cubic Mg₆SbPN₂ (space group No. 225) by r2SCAN => heat of formation -0.80 eV/atom
tetragonal Mo₂Pd (space group No. 139), spin polarisation off by r2SCAN => ρ_calc 10.74 g cm⁻³, cohesive energy of the solid 4.99 eV/atom, N(E_F) 0.876 per eV per atom
cubic Rb₂RuBr₆ (space group No. 225) by HSE06 => theoretical band-gap energy 1.59 eV
cubic ZnAl₃ (space group No. 221), (311) facet by r2SCAN => E_vac − E_F 4.33 eV
half-Heusler TiPtGe (space group F-43m) by HSE06 => theoretical smallest direct band-gap energy E_g,dir 2.55 eV, theoretical SOC-corrected band gap 1.52 eV
Cr8O21 (space group P-1) by r2SCAN+U => ρ_calc 3.08 g cm⁻³, ΔE vs. competing phases 38 meV per atom
tetragonal Cs₂PdSi₅Se₄S₈ (space group No. 140), (110) facet by r2SCAN (remark: may be polar) => surface energy per unit area 0.26 J m⁻²
monoclinic LiHTeO₄ (space group No. 7), (001) facet by r2SCAN+rVV10 => surface energy per unit area 0.86 J m⁻²
AlNb8B7O32 (space group I-42m) by r2SCANh => theoretical band-gap energy 4.04 eV
CdZn2Sn3N6 (space group C222) by the study of doping limits (r2SCAN+rVV10, against HSE06's band edges) => p-type Fermi level limit above E_v 1.44 eV, n-type doping limit below the conduction band minimum -1.63 eV
NaAgAl2O4 (space group Pc) by HSE06 => theoretical band-gap energy 3.26 eV
tetragonal Mn₃Pt₄Al (space group No. 139), (101) facet by RPBE => DFT-RPBE adsorption energy E_ads of H -0.28 eV, energy of adsorption of OH (GGA-RPBE) -0.39 eV, difference in adsorption energy (H minus OH) calculated with the RPBE functional 0.11 eV
orthorhombic Mg₁₁Fe₄O₁₅ (space group No. 71) by r2SCAN => ρ_calc 4.27 g cm⁻³, ΔE vs. competing phases 72 meV per atom, cohesive energy of the solid 5.16 eV/atom
cubic Hf₄Ga₃ (space group No. 220) by r2SCAN => bulk modulus K 120 GPa
tetragonal Hf₄MoGe₃ (space group No. 140), (100) facet by r2SCAN => surface energy per unit area 2.13 J m⁻²
trigonal LiNb₈O₁₁ (space group No. 164) by r2SCAN => magnetization M 0.00 Bohr magnetons per atom